| crystal | symmetry | theory | remark | ΔEf [eV per atom] |
|---|---|---|---|---|
| TiTaGeSi₃ | C2 | DFT (PBE) | - | -0.44 |
| TiTaNb2Ir8 | R3m | DFT (LDA) | doubtful: it includes the strain energy of another functional's geometry | -0.23 |
| CoCu2Sn | P4mm | PW91 | doubtful: it includes the strain energy of another functional's geometry | 0.18 |
| PtCoGeSi | Pmn21 | PET-OMat-S (machine-learned potential) | - | -0.44 |